Simulation summary

Formula	Symmetry	Functional	Remark	Formation energy [eV per atom]
Ru3Pt	Imm2	r2SCAN	doubtful: it includes the strain energy of another functional's geometry	0.1